Calculations on the reaction O-H* + Hf(NEtMe)4 → O-Hf(NEtMe)3* + HNEtMe (Hf(NEtMe)4 = tetrakis(ethylmethylamido)hafnium) at a full inhibitor layer of (dimethylamino)trimethylsilane (bound by SiMe3(NMe2) + H* → SiC3H9* + C2H7N; 2.8 per nm²) on a-SiO₂ with an OH site density of 4.1 sites/nm² (A = 1.45 nm² per cell) with rev-vdW-DF2//r2SCAN+rVV10 (remark: not checked against measurements; one patch of a glass that a learned potential made; the slab has a lower form) yield a reaction energy (from the separated reactants to the adsorbed products) of 1.07 eV.

Calculations on the reaction SiH3* → SiH2* + H* on Mo(111) with r2SCAN+rVV10//rev-vdW-DF2 (remark: not checked against measurements) yield a reaction energy (each species adsorbed separately) of -0.25 eV.

Calculations on SiHCl* → SiH* + Cl* on Co(0001) with RPBE//rev-vdW-DF2 (remark: not checked against measurements) yield a reaction energy (each species adsorbed separately) of -0.38 eV.

With RPBE//rev-vdW-DF2, we obtain for the reaction TiCp(NH)* → Ti(Cp)* + NH* on N/Ti-terminated TiN(100) (remark: this method puts whole depositions too far uphill) a reaction energy (each species adsorbed separately) of 1.82 eV.

With rev-vdW-DF2, we obtain for CH₃CHCH(ads) → CH₂CHCH(ads) + H(ads) on Al-terminated RuAl(100) (remark: not checked against measurements) a reaction energy (each species adsorbed separately) of 0.10 eV.

With RPBE//r2SCAN+rVV10, we obtain for the ligand transfer F* + BCl3 → Cl* + BFCl2, which hands Cl to a top Hf atom (originally bonded to 5 F and 3 O; already with 2 Cl in place of as many F; already 2.8 Å from its original site) on fluorinated monoclinic HfO₂(1̄11) surface at a F coverage of 18.3 nm⁻² (surface area of 1.31 nm² per cell) (remark: not checked against measurements; other bonds change too; the starting surface has a lower form; the surface is metastable, as it has a lower form) a reaction energy (from the separated reactants to the separated products) of 0.41 eV, a reaction energy (from the separated reactants to the adsorbed products, before desorption) of 0.43 eV and a desorption energy of the gaseous product of -0.02 eV.

Calculations on the reaction RuF* → Ru* + F* on Ru(0001) precovered with 9.8 NH per nm² (in-plane cell area 1.02 nm²) with rev-vdW-DF2 (remark: this method puts whole depositions too far uphill; the layer rearranges into a higher form than its reference, and a lower one may exist) yield a reaction energy (each species adsorbed separately) of 0.81 eV.

With HSE06-D3(BJ)//r2SCAN+rVV10, we obtain for the reaction N-SiH(NMe2)2* + NH2 → N-Si(NMe2)2* + NH3 (hydrogen abstraction by a radical; following N-H* + SiH(NMe2)3 → N-SiH(NMe2)2* + HNMe2; the grafted Si is bonded to one NH of the surface) on β-Si₃N₄(0001) slab with 6.0 NH₂ and 6.0 NH surface sites per nm² (in-plane supercell area of 1.50 nm²) (remark: not checked against measurements) a reaction energy (from the separated reactants to the separated products) of -0.75 eV, a reaction energy (from the separated reactants to the separated products, at the best site found) of -0.80 eV, a reaction energy (from the separated reactants to the adsorbed products, before desorption) of -1.05 eV and a desorption energy of the gaseous product of 0.29 eV.

Calculations on the reaction Zr-O + H2 → Zr-H + H-O of one molecule with one Zr-O bond in amorphous ZrO₂ network (scission of a representative 2.12 Å bond, with 7 O around the attacked zirconium and 3 Zr around the leaving oxygen, whose other bonds lie 107° and 108° from it) with r2SCAN+rVV10 (remark: this method missed its lab check on reaction energies; a learned potential made the glass; other bonds change too; the search is unsure in glasses with a metal; the attacked bond doesn't fully break) yield a reaction energy (from the free gas and the empty glass, negative if favourable) of 1.55 eV.

With RPBE//rev-vdW-DF2, we obtain for the reaction Ir(cod)* + O* → Ir(cyclo[CCH2CH2CHCHCH2CH2CH])* + OH* on Ir(211) (cod: 1,5-cyclooctadiene) (remark: this method puts whole depositions too far uphill) a reaction energy (each species adsorbed separately) of -0.29 eV.

With optB88-vdW//rev-vdW-DF2, we obtain for the reaction Rh(PF3)* → Rh* + PF3* on Rh(111) precovered with 3.0 PF3 per nm² (in-plane cell area 1.01 nm²) (remark: this method puts whole depositions too far uphill) a reaction energy (each species adsorbed separately) of -0.09 eV.

Calculations on the reaction Mo(NMe2)4 → C8H23MoN4* + H* (by C-H scission; Mo(NMe2)4 = tetrakis(dimethylamido)molybdenum) on bare C54-TiSi₂(001) slab (A = 1.57 nm² per cell) with RPBE//r2SCAN+rVV10 (remark: not checked against measurements; other bonds change too; the slab has a lower form) yield a reaction energy (from the separated reactants to the adsorbed products) of -0.33 eV.

Calculations on the reaction Pb (adatom) + Si (top layer) → Pb (top layer) + Si (adatom) (an adatom's exchange into the top layer) on clean Si(001)-(2×1) under −3.0% biaxial strain (A = 2.22 nm² per surface cell) with rev-vdW-DF2//r2SCAN+rVV10 (remark: not checked against measurements) yield a reaction energy of 0.42 eV.

With r2SCAN+rVV10, we obtain for the reaction MoO2(acac)2 → MoO2(acac)* + acac* (with further changes of bonds; MoO2(acac)2 = bis(acetylacetonato)dioxomolybdenum) on Mo native oxide, modeled as a-MoO₃ with 4.1 OH/nm² (A = 1.46 nm² per cell) (remark: not checked against measurements; one patch of a glass that a learned potential made) a reaction energy (from the separated reactants to the adsorbed products) of -1.38 eV.

Calculations on the reaction Si-H* + MoO2Cl2 → Si-MoO2Cl* + HCl (with one of its O inserted into a bond of the surface) on Si(100)-2×1:H, with a single H on every dimer atom (A = 1.18 nm² per cell) with rev-vdW-DF2//r2SCAN+rVV10 (remark: not checked against measurements; other bonds change too) yield a reaction energy (from the separated reactants to the adsorbed products) of 0.45 eV.

With RPBE//rev-vdW-DF2, we obtain for the elementary step AlH(CH₃)₂Br* + ScBr₂* → AlH(CH₃)Br* + Sc(CH₃)Br₂* on Al/Sc-terminated Al₃Sc(111) (remark: this method puts whole depositions too far uphill) a reaction energy (each species adsorbed separately) of -0.02 eV.

Calculations on SiClI₂* → SiI₂* + Cl* on the Si-terminated (101̄1) surface of hexagonal MoSi₂ with r2SCAN+rVV10//rev-vdW-DF2 (remark: not checked against measurements; the surface itself rearranges) yield a reaction energy (each species adsorbed separately) of -0.79 eV.

Calculations on the dissociation of adsorbed PO into adsorbed O and P on Co/Si-terminated CoSi(100) with rev-vdW-DF2 (remark: not checked against measurements) yield a reaction energy (each species adsorbed separately) of -0.23 eV.

With rev-vdW-DF2//r2SCAN+rVV10, we obtain for the reaction HfCp(NMe2)3 → Hf(C5H5)(NMe2)2* + NMe2* (HfCp(NMe2)3 = (cyclopentadienyl)tris(dimethylamido)hafnium) on bare W(110) slab (A = 1.13 nm² per cell) (remark: not checked against measurements) a reaction energy (from the separated reactants to the adsorbed products, with the surface annealed) of -3.61 eV.

Calculations on the reaction Al-O + H2O → Al-OH + H-O of one molecule with one Al-O bond in amorphous Al₂SiO₅ network (breaking one 1.7 Å bond picked so that both TS and product lie low in energy, where the target Al has 4 bonds to O and the outgoing O has 2 to Al meeting at 126°) with r2SCAN+rVV10 (remark: this method missed its lab check on reaction energies; a learned potential made the glass; other bonds change too; the search is unsure in glasses with a metal; the attacked bond doesn't fully break) yield a reaction energy (from the free gas and the empty glass, negative if favourable) of -1.88 eV.

Calculations on Ti(C₂H₅)Cl₃(ads) → Ti(C₂H₄)Cl₃(ads) + H(ads) on Al-terminated Al₃Ti(110) with r2SCAN+rVV10//rev-vdW-DF2 (remark: this method puts whole depositions too far uphill) yield a reaction energy (each species adsorbed separately) of 0.38 eV.

Calculations on SiHI₃(ads) → SiHI₂(ads) + I(ads) on Si-terminated CoSi₂(111) with r2SCAN+rVV10//rev-vdW-DF2 (remark: not checked against measurements) yield a reaction energy (each species adsorbed separately) of -1.63 eV.

Calculations on the surface reaction CH₃Cl_ads → CH₃_ads + Cl_ads on NiAl(110), Al/Ni termination with optB88-vdW//rev-vdW-DF2 (remark: not checked against measurements) yield a reaction energy (each species adsorbed separately) of -0.72 eV.

Calculations on the reaction cyclo[C(CH2)CCHCHCH]* → cyclo[C(CH)CCHCHCH]* + H* on Pt(111) with optB88-vdW//rev-vdW-DF2 (remark: not checked against measurements) yield a reaction energy (each species adsorbed separately) of 0.33 eV.